DFT results

At the r2SCAN+rVV10 level, CaH4I2O10·4H2O (space group C2/c) shows a number of electrons in occupied 1s states per H atom of 0.3, a normalized first moment of the occupied H 1s projected density of states about the VBM of -6.06 eV, a number of electrons in occupied 5p states per I atom of 1.6, a normalized first moment of the occupied I 5p projected density of states about the VBM of -6.04 eV, a number of electrons in occupied 2p states per O atom of 5.0 and a normalized first moment of the occupied O 2p projected density of states about the VBM of -2.43 eV.
According to r2SCAN shifted to the HSE06 gap, Ti3SnO8 (space group P2) has a direct absorption edge (α = 1 μm⁻¹) of 4.29 eV, a calculated E_onset − E_g of 0.27 eV, a direct absorption edge (α = 10 μm⁻¹) of 4.38 eV, an α_dir(589 nm) of 0.00 per μm and an ideal solar cell efficiency for a 0.5 μm thick absorber with direct absorption only of 0.0 %.